Computed values

Crystal; Symmetry; Case; Theory; Remark; Result
monoclinic Sn6SSeTe4; Cm, No. 8; -; DFT (r2SCAN); doubtful: the gap is so narrow that the bands may be inverted; directional harmonic mean hole mass ⟨1/mh*⟩⁻¹ 0.108 m0
Nb2MoO8; Cmm2; -; GLLB-SC; -; directional harmonic mean hole mass ⟨1/mh*⟩⁻¹ 2.697 m0
monoclinic ordered Mg0.5Zn0.5O; Cm, No. 8; +1.6% biaxial strain in the (001) plane, other dimensions held; PBEsol+D3; -; directional harmonic mean hole mass ⟨1/mh*⟩⁻¹ 0.858 m0
rhombohedral Sc2S2Se; R-3m, No. 166; -; rev-vdW-DF2; -; "directional harmonic mean hole mass ⟨1/mh*⟩⁻¹ 0.379 m0; Hill shear modulus 21.68 GPa; E_Hill 54.49 GPa; stiffness matrix element C11 111.6 GPa; stiffness matrix element C12 29.15 GPa"